r2SCAN gives SrBeAsH (P3m1) a mean electron effective mass of 0.56 electron masses. r2SCAN gives a (112̄0)-oriented AgCu₃Al₂ surface (P3m1, #156) (8.2 Å thick film) a density of states within about 0.2 eV of the Fermi level of 0.308 states/eV per atom. PBEsol gives the Ga_Pd defect in TiPdSi₂ (P4/mmm, #123) (with 25% gallium) a density of states within about 0.4 eV of the Fermi level of 0.498 states/eV per atom. PBEsol gives a (110)-oriented TiHfCN surface (P4/mmm, #123) (11.0 Å thick film) a work function of 3.08 eV. rMS-RPBEl gives Pd₃Se₄ (C2/m, #12) (remark: doubtful: it includes the strain energy of another functional's geometry) a formation energy of -0.21 eV per atom. r2SCAN predicts that a (010)-oriented Sc₆SiTe₅ surface (C2/m, #12) (6.1 Å thick film) has a mean distance to the nearest neighbour of 2.732 Å, a distance between the film's outermost nuclei of 4.363 Å and a shortest distance between two atoms of 2.532 Å. rev-vdW-DF2 gives the (11-20) surface of MoRuGe (P-6m2) (10.5 Å film) (remark: doubtful: it includes the strain energy of another functional's geometry) a surface energy of 2.38 J/m². HSE12 predicts that a (100)-oriented strontium peroxide surface (Cmcm, #63) (12.9 Å thick film) (remark: doubtful: it includes the strain energy of another functional's geometry) has a surface energy of 0.40 J/m². DD-r2SCANH predicts that a neutral H interstitial in CaMnOS (Cmc21) (32-atom cell) (remark: not the ground state) has a calculated widest gap near the Fermi level of 2.293 eV, a calculated gap between filled and empty levels of 2.293 eV, a net spin moment of the cell of 39 μB and a largest spin moment on one atom of 4.190 μB. HSEsol gives Cs₂AuCdO (P1̄, #2) a density of states within about 0.4 eV of the Fermi level of 0.150 states/eV per atom. r2SCAN gives ZnIn2SiO6 (R-3) a calculated widest gap near the Fermi level of 2.380 eV and a calculated gap between filled and empty levels of 2.380 eV. HSE06 gives the Ir_Pt defect (next to 3 Ag and 9 Pt) in Pt₃Ag₂ (P3̄m1, #164) (substituted fraction x = 1/21) a density of states within about 0.4 eV of the Fermi level of 0.546 states/eV per atom. r2SCAN gives the (110) surface of ZrTiPd2 (P4/mmm) (6.5 Å film) a work function of 3.87 eV. r2SCAN predicts that the (101) surface of Fe8Si (I4/mmm) (9.3 Å film) has a work function of 4.09 eV. r2SCAN predicts that the neutral As_Mn defect in H₂MnAsO₅ (C2/c, #15) (36-atom simulation cell) (remark: not the ground state) has a calculated widest gap near the Fermi level of 1.194 eV and a calculated gap between filled and empty levels of 1.194 eV. LDA gives the Rh_Ir defect in A15 Mo₃Ir (substituted fraction x = 1/8) (remark: doubtful: it includes the strain energy of another functional's geometry) a substitution energy of 0.33 eV. PET-OMat-S (machine-learned potential) predicts that La₄PtNi₂Pd (Pmm2, #25) has a transverse speed of sound in a polycrystal of 1.227 km/s and an elastic Debye temperature of 142.8 K. r2SCAN gives the neutral Y_Rh defect in Y₅Rh₂Pd (Fmmm, #69) (32-atom supercell, elemental reference states) a formation energy of 4.27 eV. r2SCAN+rVV10 predicts that the (11-20) surface of V6WO12 (R-3) (8.9 Å film) has an electron affinity of 3.66 eV. HSE06 predicts that a (101̄0)-oriented Cs₅CuSb₂ surface (R3̄m, #166) (9.2 Å thick film) (remark: doubtful: the gap is so narrow that the bands may be crossed or inverted) has a calculated band gap of 0.08 eV. r2SCAN gives Co4W2Si3Ge (Amm2) a density of 10.17 g/cm³, a mean distance to the nearest neighbour of 2.292 Å, a lattice constant a of 4.998 Å, a lattice constant b of 4.996 Å, a lattice constant c of 9.943 Å and a mean distance from Si to its 5 nearest neighbours of 2.217 Å. r2SCAN+rVV10 predicts that a (110)-oriented MgNi₂Ga surface (P4/mmm, #123) (4.1 Å thick film) has a calculated band gap of 0.00 eV. HSE06 predicts that the (101) surface of Mg4AlSn (P4/mmm) (15.4 Å film) has a work function of 3.70 eV. r2SCAN predicts that Cu₃Ag₃Sn₂Sb₂ (Pm, #6) (remark: doubtful: the cell and its end members may not have kept one structure) has an energy of mixing from Ag3SnSb and Cu3SnSb in the P21/m structure of 18.70 meV/atom. PBEsol predicts that the Ge_Ga defect (next to 4 Bi and 4 Ga) in Ga₃Bi (P4mm, #99) (substituted fraction x = 1/24) has a density of states within about 0.4 eV of the Fermi level of 0.443 states/eV per atom. PBEsol+U gives tetragonal spinel MnV₂O₄ (I4₁/amd, #141) (remark: not the ground state; doubtful: the cells may differ in a second way, such as a distortion that only some of them made, so their differences needn't come from the stated change) a density of states within about 0.4 eV of the Fermi level of 0.485 states/eV per atom. HSE06 gives a (110)-oriented ScHfN₂ surface (P4/mmm, #123) (4.5 Å thick film) a calculated band gap of 0.00 eV. MACE-MPA-0 (machine-learned potential) predicts that VWCo2Ge2 (Pmn21) has a transverse speed of sound in a polycrystal of 2.397 km/s and an elastic Debye temperature of 341.9 K. r2SCAN+SOC predicts that a neutral Zn-on-Al antisite (site 3 of 3) in Ca2PdZn3Al4 (P-4m2) (30-atom cell, from the pure elements) (remark: doubtful: it includes the strain energy of another functional's geometry) has a formation energy of 0.28 eV. vdW-DF-cx gives a (110)-oriented Cr₃Rh₇ surface (C2/m, #12) (14.4 Å thick film) (remark: not the ground state) a net magnetic moment of 0.48 μB per atom. PBEsol gives a (110)-oriented HfPdNi surface (I4mm, #107) (11.6 Å thick film) a work function of 4.24 eV. HSE06 gives a (001)-cut slab of TaPd₂ (roughly 12 Å in thickness, outermost Pd sites occupied by Ag) a density of states within about 0.2 eV of the Fermi level of 0.815 states/eV per atom.